Computed values

CrHf2B2 [P4/mbm] by r2SCAN (remark: metallic, and in good metals electrons carry most of the heat) → bulk/shear modulus ratio 1.27, P-wave velocity V_P 5.92 km/s, v_t 3.67 km/s, average elastic wave velocity v_m 4.04 km/s, Debye temperature 515 K, lower limit of lattice thermal conductivity 1.4 W/mK
Al3TiSc4 [P4/mmm] by r2SCAN → DOS at E_F 0.46 per eV per atom
BaRhPdAs2 [I-4m2] by r2SCAN → DOS at E_F 0.75 per eV per atom
RuB (ruthenium monoboride) [I41md] by r2SCAN → DOS at E_F 0.61 per eV per atom